First-principles data

[RPBE] hcp Co (P63/mmc), Ru on Co's site: local magnetic moment on the solute atom = 0.5 Bohr magnetons, difference in total spin moment between the defective and perfect supercells, M(defect) − M(perfect) = -1.4 Bohr magnetons
[DFT (PBEsol)] fcc Ni, lithium at a substitutional site (Li_Ni): local magnetic moment on the solute atom = 0.0 Bohr magnetons, difference in total spin moment between the defective and perfect supercells, M(defect) − M(perfect) = -1.3 Bohr magnetons